When a nearest-neighbor H_i–Sn_Ga pair in GaAs (charge +1, spin 1/2, about C3v symmetry, nucleus: As with 3 Ga at 2.47 Å and 1 Sn at 2.60 Å, 2.6 Å from the atom with the most spin, mean of 3 alike) is calculated with PBEsol on HSE06 geometries (remark: this charge is never the stable one; the isotropic part lacks core polarization; in a test radical the isotropic part was over 25% off the all-electron value), the isotropic ⁷⁵As hyperfine coupling a is 24.9 MHz and the axial ⁷⁵As hyperfine coupling b (A∥ = a + 2b) is 24.8 MHz.